Osmium substituting for germanium (OsGe) in rutile germanium(IV) oxide (charge +1, spin 3/2, about D2h symmetry, nucleus: Os with 6 O at 1.93 to 1.94 Å, part of the defect and with the most spin) was studied in PBEsol on HSE06 geometries (remark: transition-metal guests' couplings missed their lab check; the ground state is unsure; not a gapped ground state in this method; much of the isotropic part may be the PAW potential's error; the PAW potential made test molecules' isotropic parts too large; the orbital term is left out, and may be large; the isotropic part lacks core polarization), where its ¹⁸⁹Os isotropic hyperfine coupling constant equals -168 MHz.